DFT results

compound; space group; method; bulk modulus [GPa]
rhombohedral hafnium platinum nickel silicide (Hf2PtNiSi2); No. 160; DFT-r2SCAN; 170